2H-MoS<sub>2</sub> (P63/mmc) substitutionally doped with nitrogen to 5.8×10²⁰ cm⁻³ (1.56% of the sulfur sites), bulk vdW solid, neutral dopant array, undoped-host lattice parameters from r2SCAN+rVV10, site point group 3m; r2SCAN+rVV10 (remark: not checked against measurements); average first-shell distance around nitrogen 2.009 angstrom; N displacement from the substitutional site 0.58 angstrom; average distance from the original host atom to its nearest neighbors before substitution 2.405 angstrom